First-principles data

PBE0-D3(BJ)//ωB97X-D3(BJ) run on gas-phase dissociative electron attachment e⁻ + Hf(tBu)Cl3 → Hf(tBu)Cl2 + Cl⁻ (remark: not checked against measurements) finished: thermochemical threshold energy at 0 K = 1.82 eV
B2GP-PLYP-D3(BJ)//ωB97X-D3(BJ) run on gas-phase dissociative electron attachment e⁻ + Si(OH)(OMe)3 → Si(OH)(OMe)2⁻ + OCH3 (remark: not checked against measurements) finished: thermochemical threshold energy at 0 K = 4.01 eV